PBEsol0 gives Sc₅InN₆ [P4/mmm, No. 123] a calculated VBM–CBM gap of 1.8 eV.

HSE06 gives MnTe₂ [C2/m, No. 12] a calculated VBM–CBM gap of 0.0 eV.

In experiments on unstrained ZrSi (phase not stated), the band gap is 0 eV (metallic, no gap). LDA gives ZrSi [Cmmm] (on the lattice of TaSi) a calculated VBM–CBM gap of 0.0 eV.

r²SCAN+D3(BJ) predicts that ordered MoVS₀.₅Te₃.₅ [P3m1, No. 156] (+0.5% uniaxial deformation along [0001]) has a calculated VBM–CBM gap of 0.0 eV.